Calculations on Cd3SSeTe in P3m1, trigonal with PET-MAD-S 1.6 (machine-learned potential) yield a volume per atom of 29.6 Å³ per atom.